Simulation summary

Crystal, Space group, Theory, Remark, Formation energy [eV/atom]
URh2Sn2, I4/mmm, HSE06, not the ground state, -0.70